Calculated properties

HSE06 hybrid DFT gives Na2Li2Zn2SeS3 in Cm (remark: doubtful) an orientationally averaged effective hole mass (harmonic average) of 0.768 m_e. r2SCAN meta-GGA predicts that Bi2Li5Rb in P3m1 has an average volume per atom of 27.6 Å^3/atom. GGA-PBEsol gives Sc2InYTe2 in P4mm (+0.8% biaxial strain in the (001) plane) (remark: without LO-TO splitting) an ω_max(Γ) of 260 1/cm. SCAN predicts that TiHf2CN2 in I4/mmm has an electronic DOS in a window of about ±0.2 eV centered on the Fermi energy of 0.252 states/eV per atom. MS0 gives SrPdCu4 in F-43m a heat of formation of -0.05 eV/atom. AM05 predicts that SnNi2Sb in P-6m2 (+2.4% biaxial strain in the (0001) plane) has an average volume per atom of 17.1 Å^3/atom. GGA-PBEsol predicts that TiPt2Ni in I4/mmm has a heat of formation of -0.78 eV/atom. HSE06 hybrid DFT gives AlB3N3P in Cm a computed energy gap of 1.53 eV.